DFT results

wurtzite Al₀.₆₇Sc₀.₃₃N with Zn on 6.25% of the cation sites and compensating vacancies on 2.08% of the N sites, stress-free, one quasi-random Al29Sc16Zn3N47 cell, single domain / LDA (remark: not checked against measurements) / elastic stiffness C11 285 GPa / elastic stiffness C12 148 GPa / elastic stiffness C13 132 GPa / elastic stiffness C33 179 GPa / elastic stiffness C44 89 GPa
polar orthorhombic (Pca21) HfO2 with Ti on 12.5% of the cation sites, (001) film at 0% biaxial strain, one quasi-random Hf28Ti4O64 cell, single domain, axis 1 the long one and 3 along the polarization as counted from fluorite / LDA (remark: not checked against measurements) / elastic stiffness C11 400 GPa / elastic stiffness C22 412 GPa / elastic stiffness C33 396 GPa / elastic stiffness C23 134 GPa / elastic stiffness C13 118 GPa / elastic stiffness C12 157 GPa
polar o-Hf₀.₅Zr₀.₅O₂ co-doped on the cation sublattice with Ga (3.12%) and Ta (3.12%), stress-free, one quasi-random Hf15Zr15GaTaO64 cell, single domain, axis 1 the long one and 3 along the polarization as counted from fluorite / r²SCAN+rVV10 (remark: not checked against measurements) / elastic stiffness C11 367 GPa / elastic stiffness C22 394 GPa / elastic stiffness C33 389 GPa / elastic stiffness C23 128 GPa / elastic stiffness C13 106 GPa / elastic stiffness C12 139 GPa
polar orthorhombic (Pca21) Hf₀.₅Zr₀.₅O₂ with Sm on 18.8% of the cation sites and compensating vacancies on 4.69% of the O sites, stress-free, one quasi-random Hf13Zr13Sm6O61 cell, single domain, axis 1 the long one and 3 along the polarization as counted from fluorite / HSE (remark: not checked against measurements; the polar phase is strongly distorted; a more distorted form of the stress-free polar phase is lower) / elastic stiffness C11 303 GPa / elastic stiffness C22 362 GPa / elastic stiffness C33 359 GPa / elastic stiffness C23 128 GPa / elastic stiffness C13 101 GPa / elastic stiffness C12 122 GPa
wurtzite AlN co-doped with Zn (16.7% of cation sites) and Ti (16.7% of cation sites), (0001) film at +2% biaxial strain, one quasi-random Al32Zn8Ti8N48 cell, single domain / r²SCAN+rVV10 (remark: not checked against measurements) / elastic stiffness C11 315 GPa / elastic stiffness C12 123 GPa / elastic stiffness C13 117 GPa / elastic stiffness C33 239 GPa / elastic stiffness C44 105 GPa
wz-Al₀.₇₅Sc₀.₂₅N with a cation-site La concentration of 16.7%, (0001) film at +2% biaxial strain, one quasi-random Al28Sc12La8N48 cell, single domain / r²SCAN (remark: not checked against measurements) / elastic stiffness C11 205 GPa / elastic stiffness C12 113 GPa / elastic stiffness C13 108 GPa / elastic stiffness C33 185 GPa / elastic stiffness C44 76 GPa
wurtzite AlN with Sc on 41.7% of the cation sites, with the dopants confined to every second basal plane, stress-free, Al28Sc20N48 cell, single domain / HSE / elastic stiffness C11 297 GPa / elastic stiffness C12 131 GPa / elastic stiffness C13 132 GPa / elastic stiffness C33 216 GPa / elastic stiffness C44 84 GPa
wurtzite Ga0.75Sc0.25N with Gd on 8.33% of the cation sites, stress-free, one quasi-random Ga32Sc12Gd4N48 cell, single domain / HSE (remark: not checked against measurements) / elastic stiffness C11 272 GPa / elastic stiffness C12 137 GPa / elastic stiffness C13 117 GPa / elastic stiffness C33 230 GPa / elastic stiffness C44 77 GPa
wurtzite AlN co-doped with Mg (25% of cation sites) and V (12.5% of cation sites), stress-free, one quasi-random Al30Mg12V6N48 cell, single domain / LDA (remark: not checked against measurements; the gap is narrow, which makes responses unsure) / elastic stiffness C11 310 GPa / elastic stiffness C12 133 GPa / elastic stiffness C13 118 GPa / elastic stiffness C33 233 GPa / elastic stiffness C44 89 GPa
polar orthorhombic (Pca21) HfO₂ with Ti on 6.25% of the cation sites, (001) film at -3% biaxial strain, one quasi-random Hf30Ti2O64 cell, single domain, axis 1 the long one and 3 along the polarization as counted from fluorite / r²SCAN (remark: not checked against measurements) / elastic stiffness C11 495 GPa / elastic stiffness C22 424 GPa / elastic stiffness C33 449 GPa / elastic stiffness C23 167 GPa / elastic stiffness C13 148 GPa / elastic stiffness C12 219 GPa
polar orthorhombic (Pca21) ZrO₂ with Cr on 18.8% of the cation sites and compensating vacancies on 4.69% of the O sites, stress-free, one quasi-random Zr26Cr6O61 cell, single domain, axis 1 the long one and 3 along the polarization as counted from fluorite / GGA-PBEsol (remark: not checked against measurements) / elastic stiffness C11 258 GPa / elastic stiffness C22 325 GPa / elastic stiffness C33 308 GPa / elastic stiffness C23 101 GPa / elastic stiffness C13 81 GPa / elastic stiffness C12 105 GPa
wurtzite AlN with 50% Sc on the cation sublattice, the Sc atoms occupying only every other basal plane, stress-free, Al24Sc24N48 cell, single domain / GGA-PBEsol / elastic stiffness C11 269 GPa / elastic stiffness C12 127 GPa / elastic stiffness C13 133 GPa / elastic stiffness C33 170 GPa / elastic stiffness C44 74 GPa
wurtzite GaN with Mg on 16.7% of the cation sites and Hf on 16.7% of the cation sites, (0001) film at +2% biaxial strain, one quasi-random Ga32Mg8Hf8N48 cell, single domain / r²SCAN (remark: not checked against measurements) / elastic stiffness C11 264 GPa / elastic stiffness C12 109 GPa / elastic stiffness C13 102 GPa / elastic stiffness C33 209 GPa / elastic stiffness C44 87 GPa
polar orthorhombic (Pca21) HfO₂ with Ce on 6.25% of the cation sites, (111) film at -2% biaxial strain, one quasi-random Hf30Ce2O64 cell, single domain, axis 1 the long one and 3 along the polarization as counted from fluorite / r²SCAN+rVV10 (remark: not checked against measurements) / elastic stiffness C11 440 GPa / elastic stiffness C22 424 GPa / elastic stiffness C33 404 GPa / elastic stiffness C23 148 GPa / elastic stiffness C13 144 GPa / elastic stiffness C12 184 GPa
wurtzite Zn₀.₆₇Mg₀.₃₃O with 4.17% of the anions replaced by S, stress-free, one quasi-random Zn32Mg16O46S2 cell, single domain / GGA-PBEsol (remark: not checked against measurements) / elastic stiffness C11 191 GPa / elastic stiffness C12 111 GPa / elastic stiffness C13 98 GPa / elastic stiffness C33 184 GPa / elastic stiffness C44 40 GPa
polar orthorhombic (Pca21) HfO₂ with Si on 6.25% of the cation sites, (111) film at -1% biaxial strain, one quasi-random Hf30Si2O64 cell, single domain, axis 1 the long one and 3 along the polarization as counted from fluorite / GGA-PBEsol (remark: not checked against measurements) / elastic stiffness C11 324 GPa / elastic stiffness C22 387 GPa / elastic stiffness C33 390 GPa / elastic stiffness C23 144 GPa / elastic stiffness C13 113 GPa / elastic stiffness C12 141 GPa
wz-AlN with a cation-site Gd concentration of 4.17%, stress-free, one quasi-random Al46Gd2N48 cell, single domain / LDA (remark: not checked against measurements) / elastic stiffness C11 369 GPa / elastic stiffness C12 142 GPa / elastic stiffness C13 117 GPa / elastic stiffness C33 345 GPa / elastic stiffness C44 107 GPa
wurtzite GaN with Ca on 8.33% of the cation sites and Si on 8.33% of the cation sites, stress-free, one quasi-random Ga40Ca4Si4N48 cell, single domain / GGA-PBEsol (remark: not checked against measurements) / elastic stiffness C11 303 GPa / elastic stiffness C12 120 GPa / elastic stiffness C13 100 GPa / elastic stiffness C33 324 GPa / elastic stiffness C44 79 GPa
wurtzite AlN with Lu on 33.3% of the cation sites, (0001) film at -2% biaxial strain, one quasi-random Al32Lu16N48 cell, single domain / r²SCAN+rVV10 (remark: not checked against measurements) / elastic stiffness C11 298 GPa / elastic stiffness C12 151 GPa / elastic stiffness C13 133 GPa / elastic stiffness C33 270 GPa / elastic stiffness C44 73 GPa
polar orthorhombic (Pca21) Hf₀.₅Zr₀.₅O₂ with Al on 6.25% of the cation sites and compensating vacancies on 1.56% of the O sites, (001) film at -1% biaxial strain, one quasi-random Hf15Zr15Al2O63 cell, single domain, axis 1 the long one and 3 along the polarization as counted from fluorite / LDA (remark: not checked against measurements) / elastic stiffness C11 403 GPa / elastic stiffness C22 411 GPa / elastic stiffness C33 422 GPa / elastic stiffness C23 150 GPa / elastic stiffness C13 133 GPa / elastic stiffness C12 177 GPa
wurtzite GaN with Sc on 33.3% of the cation sites, with the dopants filling adjacent basal planes in turn, stress-free, Ga32Sc16N48 cell, single domain / GGA-PBEsol (remark: not checked against measurements) / elastic stiffness C11 280 GPa / elastic stiffness C12 119 GPa / elastic stiffness C13 111 GPa / elastic stiffness C33 274 GPa / elastic stiffness C44 55 GPa
wurtzite Al0.67Sc0.33N with Zn on 8.33% of the cation sites and Hf on 8.33% of the cation sites, stress-free, one quasi-random Al24Sc16Hf4Zn4N48 cell, single domain / GGA-PBEsol (remark: not checked against measurements) / elastic stiffness C11 273 GPa / elastic stiffness C12 155 GPa / elastic stiffness C13 136 GPa / elastic stiffness C33 130 GPa / elastic stiffness C44 96 GPa
polar orthorhombic (Pca21) Hf0.5Zr0.5O2 with In on 3.12% of the cation sites and Ta on 3.12% of the cation sites, stress-free, one quasi-random Hf15Zr15InTaO64 cell, single domain, axis 1 the long one and 3 along the polarization as counted from fluorite / r²SCAN (remark: not checked against measurements) / elastic stiffness C11 355 GPa / elastic stiffness C22 398 GPa / elastic stiffness C33 390 GPa / elastic stiffness C23 129 GPa / elastic stiffness C13 102 GPa / elastic stiffness C12 137 GPa
wz-Al₀.₆₇Sc₀.₃₃N with a cation-site B concentration of 16.7%, (0001) film at +2% biaxial strain, one quasi-random Al24Sc16B8N48 cell, single domain / r²SCAN+rVV10 (remark: not checked against measurements) / elastic stiffness C11 255 GPa / elastic stiffness C12 127 GPa / elastic stiffness C13 118 GPa / elastic stiffness C33 171 GPa / elastic stiffness C44 105 GPa
polar orthorhombic (Pca21) HfO₂ with Al on 6.25% of the cation sites and compensating vacancies on 1.56% of the O sites, (111) film at -2% biaxial strain, one quasi-random Hf30Al2O63 cell, single domain, axis 1 the long one and 3 along the polarization as counted from fluorite / LDA (remark: not checked against measurements; the polar phase is strongly distorted) / elastic stiffness C11 332 GPa / elastic stiffness C22 431 GPa / elastic stiffness C33 443 GPa / elastic stiffness C23 153 GPa / elastic stiffness C13 144 GPa / elastic stiffness C12 167 GPa
polar orthorhombic (Pca21) ZrO₂ with Ti on 12.5% of the cation sites, (111) film at +2% biaxial strain, one quasi-random Zr28Ti4O64 cell, single domain, axis 1 the long one and 3 along the polarization as counted from fluorite / r²SCAN+rVV10 (remark: not checked against measurements; the polar phase is strongly distorted) / elastic stiffness C11 208 GPa / elastic stiffness C22 350 GPa / elastic stiffness C33 351 GPa / elastic stiffness C23 107 GPa / elastic stiffness C13 43 GPa / elastic stiffness C12 72 GPa
polar orthorhombic (Pca21) Hf₀.₂₅Zr₀.₇₅O₂ with Ba on 6.25% of the cation sites and compensating vacancies on 3.12% of the O sites, stress-free, one quasi-random Zr23Hf7Ba2O62 cell, single domain, axis 1 the long one and 3 along the polarization as counted from fluorite / r²SCAN+rVV10 (remark: not checked against measurements) / elastic stiffness C11 343 GPa / elastic stiffness C22 316 GPa / elastic stiffness C33 328 GPa / elastic stiffness C23 103 GPa / elastic stiffness C13 101 GPa / elastic stiffness C12 125 GPa
wz-ZnO with a cation-site Ca concentration of 41.7%, stress-free, one quasi-random Zn28Ca20O48 cell, single domain / r²SCAN+rVV10 (remark: not checked against measurements) / elastic stiffness C11 155 GPa / elastic stiffness C12 113 GPa / elastic stiffness C13 94 GPa / elastic stiffness C33 95 GPa / elastic stiffness C44 40 GPa
wz-AlN with a cation-site Lu concentration of 41.7%, stress-free, one quasi-random Al28Lu20N48 cell, single domain / r²SCAN+rVV10 (remark: not checked against measurements) / elastic stiffness C11 263 GPa / elastic stiffness C12 135 GPa / elastic stiffness C13 130 GPa / elastic stiffness C33 198 GPa / elastic stiffness C44 84 GPa
wurtzite GaN co-doped with Mg (16.7% of cation sites) and Hf (16.7% of cation sites), stress-free, one quasi-random Ga32Mg8Hf8N48 cell, single domain / HSE (remark: not checked against measurements) / elastic stiffness C11 290 GPa / elastic stiffness C12 129 GPa / elastic stiffness C13 110 GPa / elastic stiffness C33 251 GPa / elastic stiffness C44 82 GPa
wurtzite GaN with Mg on 25% of the cation sites and Ti on 25% of the cation sites, stress-free, one quasi-random Ga24Mg12Ti12N48 cell, single domain / r²SCAN+rVV10 (remark: not checked against measurements) / elastic stiffness C11 282 GPa / elastic stiffness C12 131 GPa / elastic stiffness C13 115 GPa / elastic stiffness C33 247 GPa / elastic stiffness C44 78 GPa
w-AlN:(Ti,C) with Ti substituting 4.17% of cations and C substituting 4.17% of anions, stress-free, one quasi-random Al46Ti2C2N46 cell, single domain / r²SCAN (remark: not checked against measurements) / elastic stiffness C11 396 GPa / elastic stiffness C12 140 GPa / elastic stiffness C13 108 GPa / elastic stiffness C33 362 GPa / elastic stiffness C44 120 GPa